Simulation summary

At the r2SCAN+rVV10 level, Sb-121 Mossbauer data on orthorhombic antimony triselenide (Pnma, orthorhombic) shows a mean isomer shift δ with respect to InSb of -5.96 mm/s.

According to r²SCAN, Sb-121 Mossbauer data on BaPtCuSb2 (P4/nmm, tetragonal) has a mean isomer shift δ with respect to InSb of 0.36 mm/s.

At the r2SCAN+rVV10 level, Sb-121 Mossbauer data on CdSb2S3Br2 (C2/m, monoclinic) shows a mean isomer shift δ with respect to InSb of -6.13 mm/s.

According to r2SCAN+rVV10, Sb-121 Mossbauer data on AlSb2Te2BrCl4 (C2/c, monoclinic) has a mean isomer shift δ with respect to InSb of -6.16 mm/s.

At the r2SCAN+rVV10 level, Sb-121 Mossbauer data on Sb2AsP (Cm, monoclinic) shows a mean isomer shift δ with respect to InSb of -2.87 mm/s.

According to r2SCAN+rVV10, Sb-121 Mossbauer data on CaY5Sb6 (C2/m, monoclinic) has a mean isomer shift δ with respect to InSb of 1.25 mm/s.

At the r2SCAN+rVV10 level, Sb-121 Mossbauer data on CaSb2S4 (C2, monoclinic) shows a mean isomer shift δ with respect to InSb of -5.28 mm/s.

According to r²SCAN, Sb-121 Mossbauer data on Ba10Bi7Sb3O30 (P-1, triclinic) has a mean isomer shift δ with respect to InSb of 7.37 mm/s.

At the r²SCAN level, Sb-121 Mossbauer data on La2MgPt4Sb3 (P-4m2, tetragonal) shows a mean isomer shift δ with respect to InSb of 2.17 mm/s.

According to r2SCAN+rVV10, Sb-121 Mossbauer data on CsKLi4Sb2 (Pmm2, orthorhombic) has a mean isomer shift δ with respect to InSb of 1.66 mm/s.

At the r²SCAN level, the 121Sb Mössbauer spectrum of Ba2RhPd4Sb3 (P-4m2) shows a mean isomer shift δ with respect to InSb of 0.89 mm/s.

According to r2SCAN+rVV10, Sb-121 Mossbauer data on Ba2SrAl2Sb4 (C2/m, monoclinic) has a mean isomer shift δ with respect to InSb of 0.81 mm/s.